First-principles data

With PBE, we obtain for the (100) surface of BaNi2P2 (I4/mmm) (7.9 Å film) a γ_surf of 0.76 J/m^2.